Simulation summary

r2SCAN run on TiVSi4 in C2/m, neutral Si vacancy (next to 4 Si, 1 Ti and 3 V), 36-atom cell, from the pure elements finished: defect formation enthalpy ΔHf = 0.0 eV
HSE06 run on rhombohedral Au4Ir3La8Pd in R-3m, V_La⁰ (next to 3 Au, 2 Ir and 1 Pd), 32-atom cell, chemical potentials of the pure elements (remark: doubtful: it includes the strain energy of another functional's geometry) finished: defect formation enthalpy ΔHf = 2.6 eV
r2SCAN run on rhombohedral CGeMn3 in R-3m, Sb_Ge, substituted fraction x = 1/7 finished: energy of substitution = 0.4 eV
HSE12s+SOC run on hexagonal PtSrZn in P-6m2 finished: computed VBM–CBM gap = 0.0 eV